{"formula": "HfZrO4", "sg": "#65", "xc": "DFT-LDA", "calculated band gap [eV]": 3.58}
{"formula": "Na2CuAgCo4O8", "sg": "#2", "xc": "PET-OMAD-S (machine-learned potential)", "bulk modulus [GPa]": 131}
{"formula": "Pb3Cd2S3Te2", "sg": "#160", "case": "(11-20) face, 8.4 Å film", "xc": "DFT (PBEsol)", "surface energy [J/m2]": 0.28}
{"formula": "B4 MgO", "case": "(10-10) face, 14.3 Å film", "xc": "HSE06 hybrid DFT", "electron affinity [eV]": 2.16, "experiment": "MgO (rocksalt, Fm-3m): electron affinity = 0.85 eV (300 K)"}
{"formula": "TiTaRu2", "sg": "#123", "xc": "AM05", "density of states within about 0.2 eV of the Fermi level [states/eV per atom]": 0.769, "mean Fermi velocity [10⁵ m/s]": 3.183}
{"formula": "CuPt-type InGaP2", "case": "(11-20) face, 6.1 Å film", "xc": "HSE06@PBE", "calculated band gap [eV]": 1.21, "experiment": "bulk Ga0.5In0.5P (CuPt-ordered, R3m): band gap = 1.85 eV (298 K, ordered alloy, smallest gap observed)"}
{"formula": "Y2HfSiO7", "sg": "#8", "case": "(010) face, 9.2 Å film", "xc": "DFT (PBEsol)", "surface energy [J/m2]": 1.18}
{"formula": "dhcp Ag", "case": "(0001) face, 16.3 Å film", "xc": "r²SCAN+D3(BJ)", "remark": "doubtful: it includes the strain energy of another functional's geometry", "surface energy [J/m2]": 1.28, "experiment": "Ag (Fm-3m): mean surface energy = 1.14 J/m² (crystal-vapor)"}
{"formula": "TaWS3Se", "sg": "#156", "case": "P substituting for Se (PSe) (next to 3 W), 1 in 6", "xc": "rev-vdW-DF2", "substitution energy [eV]": 1.28}
{"formula": "AgAlTe2", "sg": "#156", "case": "(11-20) face, 4.4 Å film", "xc": "PET-MAD-S 1.6 (machine-learned potential)", "surface energy [J/m2]": 0.15}
{"formula": "InAs", "case": "thin film exposing the (110) face, about 11 Å thick", "xc": "HSE06 hybrid DFT", "ionization energy [eV]": 5.24}
{"formula": "SiGe", "sg": "#119", "case": "B substituting for Si (BSi) (next to 2 Ge and 2 Si), 1 in 15", "xc": "DFT (PBEsol)", "substitution energy [eV]": 0.82}
{"formula": "CaHCl", "sg": "#194", "xc": "HSE06@PBE", "calculated smallest direct gap [eV]": 5.053}
{"formula": "Ge3N4", "sg": "P31c", "case": "neutral N vacancy (site 1 of 4), 28-atom cell", "xc": "DFT (PBEsol)", "calculated widest gap near the Fermi level [eV]": 0.898, "calculated gap between filled and empty levels [eV]": 0.000}
{"formula": "hexagonal close-packed Cd", "case": "(10-11) face, 9.5 Å film", "xc": "DFT (PBE)", "remark": "doubtful: the cells may differ in a second way, such as a distortion that only some of them made, so their differences needn't come from the stated change", "surface energy [J/m2]": 0.36, "experiment": "Cd (phase not stated): mean surface energy = 0.67 J/m² (573 K)"}
{"formula": "ScNi2Si2", "sg": "I4/mmm", "case": "Co substituting for Ni, 10% Co", "xc": "PW91", "density of states within about 0.4 eV of the Fermi level [states/eV per atom]": 0.660, "spin polarisation near the Fermi level [%]": -2.36, "net spin moment of the cell [μB]": 0.973, "largest spin moment on one atom [μB]": 0.387}